compound  functional  remark  migration barrier of the pair of substitutional W and a vacancy on Ru sites (along [0001]) [eV]  migration barrier of the pair of substitutional W and a vacancy on Ru sites (along [5-720]) [eV]  migration barrier of the W interstitial or interstitialcy (along [0001]) [eV]
W diffusion along the Σ13 (31-40)[0001] symmetric tilt grain boundary in hcp Ru  PBEsol  the same calculation in r2SCAN missed its lab check  1.70  1.73  0.91